Calculated properties

## reaction of SiHCl2NH2 with NH3 to form SiHCl(NH2)2 and HCl in the gas phase
transition-state theory with Eckart tunneling on ωB97M-V//ωB97X-D3(BJ) results
remark: this method missed its lab check on rates
log10 of the rate constant in cm³ molecule⁻¹ s⁻¹ (100 °C, high-pressure limit): -17.4
log10 of the rate constant in cm³ molecule⁻¹ s⁻¹ (200 °C, high-pressure limit): -16.7
log10 of the rate constant in cm³ molecule⁻¹ s⁻¹ (300 °C, high-pressure limit): -16.2
log10 of the rate constant in cm³ molecule⁻¹ s⁻¹ (400 °C, high-pressure limit): -15.9

## third transition state (TS3) on the pathway in which HF2⁻ attacks SiF3-NHCH3 (a cluster representing SiCN) in water and cleaves its Si–N bond, 3 further explicit waters, etchant at 1 mol/L, associative path; at this point: Si-F forms
B3LYP-D4/C-PCM results
Si-N distance (bond to the leaving group): 1.915 Å
magnitude of the imaginary frequency: 67 cm-1
Si-F distance (forming bond): 3.086 Å
angle between the forming bond and the bond to the leaving group: 88 degrees

## short-circuited Mo(110)/Hf0.5Zr0.5O2(001)/Mo(110) capacitor with a polar Pca2_1 film, 8 cation planes thick, ordered alloy, bcc Mo strained to fit the film, abrupt single-domain model, polarization counted from cubic fluorite, polarized from bottom to top, with one added O atom between cation planes 1 and 2 from the bottom, one per 79 Å², neutral cell, planes counted from the interface that the polarization points away from
r2SCAN+rVV10 results
remark: not checked against measurements; the defect may be spread over several sites
density of states at the Fermi level in cation plane 7: 0.0082 per eV per cation
density of states at the Fermi level in cation plane 8: 0.17 per eV per cation

## Al(iPr-amd)(CH3) adsorbed on Al-terminated Ni2Al3(10-11), iPr-amd: N,N'-diisopropylacetamidinate
r2SCAN+rVV10//rev-vdW-DF2 results
remark: the same calculation in rev-vdW-DF2 missed its lab check
formation energy (against Al(s), CH4(g), NH3(g) and H2(g)): 5.10 eV